| crystal | case | theory | remark | result |
|---|---|---|---|---|
| a-HfO2 surface at a coverage of 6.7 OH/nm² | loss peak (mostly the O-H stretch of hydrogen-bonded OH bonded to Hf) in the infrared difference spectrum (after less before, reacting groups only, field normal to the surface, 20 cm-1 line width) of the step O-H* + MoO2Cl2 → O-MoO2Cl* + HCl, lateral cell size 1.2 nm² | r²SCAN+rVV10 | such values missed their lab check in r2SCAN+rVV10; one small patch, and a learned potential made the glass; the product may have lower forms | ω_harm 3644 cm-1 |
| α-cristobalite SiO2(101) with a single-silanol density of 4.9 nm⁻² | band of the bend of OH bonded to Si (mixed with the Si-O stretch of OH bonded to Si; the lower in wavenumber of 2 such; one mode per cell) at the reacting site after the step O-Hf(C5H5)(OH)2* + H2O → O-Hf(OH)3* + CpH (earlier: HfCp(NMe2)3 binds at O-H and loses NMe2 as HNMe2, then H2O replaces the grafted group's NMe2 with OH, releasing HNMe2 (twice)), lateral cell size 1.6 nm² | DFT-PBEsol | such values missed their lab check in r2SCAN+rVV10; the product may have lower forms | ω_harm 988 cm-1 |
| Si(100)-(2×1) surface made up of H–Si–Si–NH2 dimers with all NH2 groups on one side of the row | band of the symmetric C-H stretch of CH3 bonded to N (3 modes per cell) at the reacting site after the step N-H* + Hf(NEtMe)4 → N-Hf(NEtMe)3* + HNEtMe, lateral cell size 1.2 nm² | rev-vdW-DF2 | the product may have lower forms | intensity-weighted ⟨ν̃_harm⟩ 2844 cm-1 |
| β-Si3N4(10-10) functionalized with NH2 at 4.5/nm² and NH at 4.5/nm² | band of the antisymmetric C-H stretch of CH3 bonded to N (the 2nd highest in wavenumber of 3 such; 4 modes per cell) at the reacting site after the step N-H* + Hf(NMe2)4 → N-Hf(NMe2)3* + HNMe2, lateral cell size 1.3 nm² | DFT-PBEsol | such values missed their lab check in r2SCAN+rVV10; the product may have lower forms | intensity-weighted ⟨ν̃_harm⟩ 2876 cm-1 |